r2SCAN+rVV10 predicts that KF(100) (Fm3̄m) deposited on Ba₂CaWO₆(001) (I4/m) has a work of separation of 0.610 J/m², a shortest distance across of 2.20 Å and an interface dipole of -2.03 eV. r2SCAN+rVV10 predicts that W₅Si₃(101) (I4/mcm) deposited on CuBS₂(101) (I4̄2d) (remark: this method failed a lab check: work of separation) has a work of separation of 2.26 J/m². r2SCAN+rVV10 gives TiN(100) (Fm3̄m) deposited on AlSb(100) (F4̄3m), fit 2 (remark: this method failed a lab check: work of separation) a work of separation of 1.32 J/m². r2SCAN+rVV10 gives P63/mcm Zr5Si3(10-10) on Fm-3m ThP(100) a work of separation of 2.63 J/m², a shortest distance across of 2.63 Å and a contact potential of 0.657 eV.